Task: estimate the ωB97X-D3(BJ) result for gaseous WOCl4(OMe2)⁻ (doublet, anion of: tetrachloro(dimethyl ether)oxotungsten).
Answer: Hirshfeld spin population on each Cl atom 0.06 and Hirshfeld spin population on the dimethyl ether ligand 0.01